First-principles data

compound, system, method, result
monoclinic gallium sesquioxide, "(Zn_Ga–F_O) defect complex, charge +1, spin 1/2, on the Ga site with 4 O at a mean 1.84 Å and the O site with 3 Ga at a mean 1.91 Å, about C1 symmetry, nucleus: Ga with 4 O at 1.82 to 1.90 Å, 1.9 Å from the atom with the most spin", HSE06, quadrupole coupling eQVzz/h of ⁶⁹Ga 30.2 MHz; field-gradient asymmetry η 0.69; net spin on the atom (in its Voronoi cell) -0.005 electrons; net s spin on the atom (in its PAW sphere) -0.004 electrons; net p spin on the atom (in its PAW sphere) -0.008 electrons; net d spin on the atom (in its PAW sphere) 0.003 electrons
gallium mononitride, "(F_i–Be_Ga) defect complex, charge -1, spin 1/2, about Cs symmetry, nucleus: Ga with 4 N at 1.87 to 1.96 Å, 1.87 Å from the atom with the most spin", r²SCAN on HSE06 geometries, quadrupole coupling eQVzz/h of ⁶⁹Ga 20.3 MHz; net spin on the atom (in its Voronoi cell) -0.007 electrons